Simulation summary

r2SCAN run on monoclinic HfO₂, La–H defect pair (La_Hf–Hᵢ), spin-polarized, total moment 1 μB at charge state -1 and 0 μB at charge state -2, not the lowest-energy structure but a metastable one at charge state -1 (remark: one charge is never the lowest (negative U); such values missed their lab check) finished: full width at half maximum of the emission band at 0 K for electron capture at charge -1 = 0.55 eV